Computed values

trigonal MgCdZn4Te6 in #156 by DFT (r2SCAN) (remark: doubtful) => lattice thermal conductivity parallel to c (300 K) 4.563 W/m·K
trigonal In3Ga3Sb4As2 in #156 by DFT (r2SCAN) (remark: doubtful) => lattice thermal conductivity parallel to c (300 K) 7.175 W/m·K
trigonal GaAlN2 in #156, under 9 GPa by DFT (PBEsol) (remark: doubtful) => lattice thermal conductivity parallel to c (300 K) 142.2 W/m·K
AlPbO3 in P-31m by DFT (r2SCAN) (remark: doubtful) => lattice thermal conductivity parallel to c (300 K) 7.257 W/m·K
rhombohedral Al7P4As2Sb in #160 by DFT (PBEsol) (remark: doubtful) => lattice thermal conductivity parallel to c (300 K) 11.82 W/m·K
tetragonal SnGeSe4 in #82 by DFT (PBEsol) (remark: doubtful) => lattice thermal conductivity parallel to c (300 K) 1.245 W/m·K
rhombohedral InGa2AlO6 in #148, under 5 GPa by DFT (r2SCAN) (remark: doubtful) => lattice thermal conductivity parallel to c (300 K) 7.762 W/m·K
rhombohedral In3Al2P4Bi in #160 by DFT (r2SCAN) (remark: doubtful) => lattice thermal conductivity parallel to c (300 K) 12.17 W/m·K